First-principles data

* interstitial C at the asymmetric 52.2° grain boundary (3 -4 0)/(2 -11 10) (Σ75) in fcc Ir, site ranked 19 of 160 from the most stable by a learned potential, 0.9 solute atoms per nm²: RPBE (remark: not checked against measurements) E_seg relative to the most stable site in bulk Ir (negative if bound) -1.22 eV